Calculated properties

monoclinic hafnium oxide, interstitial Cu atom, charge 0, spin 1/2, about C1 symmetry, nucleus: Hf with 7 O at 2.05 to 2.24 Å, 4.83 Å from the atom with the most spin | HSE06 hybrid DFT (remark: hardly checked against measurements for such a metal; this charge is never the stable one; the orbital term is left out, and may be large; the isotropic part lacks core polarization) | smallest-magnitude principal value of the ¹⁷⁷Hf hyperfine tensor: 21.9 MHz | principal component of A(¹⁷⁷Hf) with the second-largest magnitude: 23.5 MHz | ¹⁷⁷Hf A-tensor eigenvalue of largest magnitude: 24.4 MHz